formula, space group, system, functional, remark, formation energy [eV]
orthorhombic Y-Sn compound Y3Sn7, Cmmm, "neutral vacancy on the tin sublattice (V_Sn) (site 3 of 4), 30-atom cell, Y-rich", r2SCAN+D3(BJ)-ATM, -, -0.03
monoclinic cesium potassium gold antimonide (CsK3Au2Sb2), Pm, "neutral vacancy on the gold sublattice (V_Au), 32-atom cell, from the pure elements", HSE, doubtful: it includes the strain energy of another functional's geometry, 1.53
monoclinic indium gallium aluminum antimonide (InGaAlSb3), Cm, "neutral vacancy on the antimony sublattice (V_Sb) (next to 1 Al, 1 Ga and 2 In), 36-atom cell, from the pure elements", GGA-PBEsol, doubtful, 2.26
Sc2PdAg, Fm-3m, "neutral Sc-on-Pd antisite, 32-atom cell, from the pure elements", r²SCAN, -, 2.52
hexagonal zirconium tantalum molybdenum sulfide (ZrTaMo2S8), P-6m2, "neutral molybdenum-on-sulfur antisite defect (Mo_S) (site 2 of 4), 36-atom cell, from the pure elements", HSE, doubtful: it includes the strain energy of another functional's geometry, 4.01
monoclinic yttrium zirconium oxide (Y2ZrO5), C2/c, "neutral vacancy on the oxygen sublattice (V_O) (site 3 of 3), 32-atom cell, from the pure elements", optPBE-vdW, doubtful: it includes the strain energy of another functional's geometry, 7.09
trigonal In2Zr8C3N3, P-3m1, "neutral zirconium-on-indium antisite defect (Zr_In), 48-atom cell, from the pure elements", GGA-PBEsol, -, 1.51
monoclinic gallium aluminum arsenide (GaAl2As3), Pm, "neutral aluminum-on-arsenic antisite defect (Al_As) (site 6 of 6), 24-atom cell, from the pure elements", LAK, doubtful: it includes the strain energy of another functional's geometry, 3.67
Sc4Pd2AgGa, R-3m, "neutral Ag vacancy, 32-atom cell, from the pure elements", LDA, doubtful: it includes the strain energy of another functional's geometry, 1.48
trigonal manganese rhodium germanide (Mn2Rh3Ge), P-3m1, "neutral manganese-on-rhodium antisite defect (Mn_Rh) (next to 2 Ge and 6 Mn), 36-atom cell, from the pure elements", mBEEF, doubtful: it includes the strain energy of another functional's geometry, 1.98
triclinic Zn3Cd3S5Se, P1, "neutral zinc-on-cadmium antisite defect (Zn_Cd) (next to 4 S), 24-atom cell, from the pure elements", GGA-PBEsol, doubtful: it relaxed to a cell whose proportions differ from the given one's by over 8%, -0.40
tetragonal Sc-Mn-Al compound ScMn2Al5, I4/mmm, "neutral aluminum-on-scandium antisite defect (Al_Sc), 32-atom cell, from the pure elements", PET-OMat-S (machine-learned potential), -, 2.07
hexagonal niobium palladium germanide (NbPdGe), P-62m, "neutral vacancy on the germanium sublattice (V_Ge) (next to 6 Nb and 3 Pd), 27-atom cell, from the pure elements", GGA-PBEsol, -, 3.14
cubic Y-Rh-Pd-In compound YRhPdIn, F-43m, "neutral vacancy on the palladium sublattice (V_Pd), 32-atom cell, from the pure elements", N12, doubtful: it includes the strain energy of another functional's geometry, 1.38
tetragonal Mg-Zr-Ti compound MgZr3Ti2, P4/mmm, "neutral vacancy on the titanium sublattice (V_Ti), 24-atom cell, from the pure elements", r²SCAN, -, 2.12
HfPt4Se9Te, P3m1, "neutral Se vacancy (site 1 of 9), 45-atom cell, from the pure elements", r2SCAN+D3(BJ)-ATM, doubtful: it includes the strain energy of another functional's geometry, 2.00
orthorhombic Ga3InAs2Sb2, Pmm2, "neutral interstitial indium (In_i), 32-atom cell, from the pure elements", PET-OMat-S (machine-learned potential), -, 1.96
monoclinic Sn3Pb4Se2Te5, Cm, "neutral vacancy on the tin sublattice (V_Sn) (site 3 of 3), 42-atom cell, from the pure elements", optB88-vdW, doubtful: it includes the strain energy of another functional's geometry, 1.15
tungsten molybdenum selenide (WMo2Se6), -, "neutral selenium-on-molybdenum antisite defect (Se_Mo) (site 1 of 2) in a sheet, 27-atom cell, from the pure elements", LAK, doubtful: it includes the strain energy of another functional's geometry, 6.21
monoclinic ordered GaTe0.375Se0.625, Pm, "neutral selenium-on-tellurium antisite defect (Se_Te) (site 2 of 3), 32-atom cell, from the pure elements", TM, doubtful: it includes the strain energy of another functional's geometry, -0.57
orthorhombic sodium strontium tantalum oxide (NaSrTa2O6), Cmmm, "neutral vacancy on the oxygen sublattice (V_O) (site 3 of 3), 30-atom cell, from the pure elements", MACE-MPA-0 (machine-learned potential), doubtful: a label or description may not fit the structure that was computed, 6.11
rhombohedral Mg-Sc-Fe compound MgSc3Fe8, R3m, "neutral vacancy on the scandium sublattice (V_Sc) (next to 12 Fe, 3 Mg and 1 Sc), 36-atom cell, from the pure elements", GGA-PBEsol, -, 3.92
monoclinic Al2In3AsSb4, C2, "neutral vacancy on the antimony sublattice (V_Sb) (next to 2 Al and 2 In), 30-atom cell, from the pure elements", N12, doubtful: it includes the strain energy of another functional's geometry, 3.01
In4Ga3As7, P1, "neutral In vacancy (site 4 of 4), 28-atom cell, from the pure elements", HSE, doubtful: it includes the strain energy of another functional's geometry, 4.10
monoclinic ordered SnS1.75Te0.25, Pm, "neutral tin-on-sulfur antisite defect (Sn_S) (site 4 of 7), 24-atom cell, from the pure elements", HSE06+D3(BJ), doubtful: it includes the strain energy of another functional's geometry, 1.91
Zr6CO, R32, "neutral C interstitial, 32-atom cell, from the pure elements", optB88-vdW, doubtful: it includes the strain energy of another functional's geometry, -1.74
Ga5Al3As6Sb2, Pm, "neutral Ga-on-Sb antisite (next to 1 Al and 3 Ga), 32-atom cell, from the pure elements", HSE, doubtful: it includes the strain energy of another functional's geometry, 1.83
Ag5Zn2Ga4, P-1, "neutral Ag vacancy (site 3 of 3), 33-atom cell, from the pure elements", LDA, doubtful: it includes the strain energy of another functional's geometry, 0.83
rhombohedral Ba-Ni-Cu compound BaNiCu2, R3m, "neutral vacancy on the copper sublattice (V_Cu) (site 2 of 2), 32-atom cell, from the pure elements", r2SCAN+rVV10, -, 0.96
MgIn2, I4/mmm, "neutral Mg-on-In antisite, 27-atom cell, Mg-rich", LDA, doubtful: it includes the strain energy of another functional's geometry, -0.21
monoclinic Al6P4AsSb, Pm, "neutral vacancy on the arsenic sublattice (V_As), 48-atom cell, from the pure elements", LDA, doubtful: it includes the strain energy of another functional's geometry, 4.02
YHfSb, P4/nmm, "neutral Hf vacancy, 24-atom cell, from the pure elements", HSE, doubtful: it includes the strain energy of another functional's geometry, 1.27